Simulation summary

r²SCAN+rVV10 gives the band of the symmetric C-H stretch of CH3 bonded to N (5 modes per cell) at the reacting site after the step N-H* + Hf(NMe2)4 → N-Hf(NMe2)3* + HNMe2 on AlN(10-10), with one NH2 on each top Al and one H on each top N (0.9 nm² cell) (remark: noisy force constants; the product may have lower forms) a bond-projected interatomic force constant in Cartesian coordinates of 26.4 eV/Å².